Crystal; Space group; System; Method; Remark; Result
indium(III) nitride (InN); P63mc; wurtzite structure, in tension along [0001], other stresses relaxed; DFT-r2SCAN; -; stiffness of the softest long-wavelength acoustic mode at a tensile strain of 15% 25.8 GPa
zirconium mononitride (ZrN); Fm-3m; under a constant hydrostatic pressure of 4 GPa, in tension along [111], other stresses relaxed, stress and strain counted from the hydrostatic state; DFT-r2SCAN; -; "stiffness of the softest long-wavelength acoustic mode at a tensile strain of 15% 69.8 GPa; stiffness of the softest long-wavelength acoustic mode at a tensile strain of 20% 17.7 GPa"
niobium trialuminide (NbAl3); I4/mmm; D022 structure, under a constant hydrostatic tension of 2 GPa, in tension along [100], other stresses relaxed, stress and strain counted from the hydrostatic state; DFT-r2SCAN; -; "stiffness of the softest long-wavelength acoustic mode at a tensile strain of 10% 53.0 GPa; stiffness of the softest long-wavelength acoustic mode at a tensile strain of 12.5% 35.7 GPa"
ruthenium monosilicide (RuSi); Pm-3m; under a constant hydrostatic tension of 2 GPa, in tension along [100], other stresses relaxed, stress and strain counted from the hydrostatic state; DFT-r2SCAN; past the first instability in r2SCAN; stiffness of the softest long-wavelength acoustic mode at a tensile strain of 8.8% 29.8 GPa
gold (Au); Fm-3m; in shear on (111) along [1-10], other stresses relaxed; DFT-r2SCAN; -; minimum eigenvalue of the acoustic tensor at 7% shear strain 1.9 GPa